Simulation summary

α-cristobalite SiO2(101) surface with 4.9 single silanol groups per nm², band of the O-H stretch of weakly hydrogen-bonded OH bonded to Si (the lower in wavenumber of 2 such; 2 modes per cell) at the reacting site before the step O-H* + SiMe2(NMe2)2 → O-SiMe2(NMe2)* + HNMe2, simulation cell of 1.6 nm² / DFT (PBEsol) (remark: such values missed their lab check in r2SCAN+rVV10) / intensity-weighted band center in the harmonic approximation 3492 cm⁻¹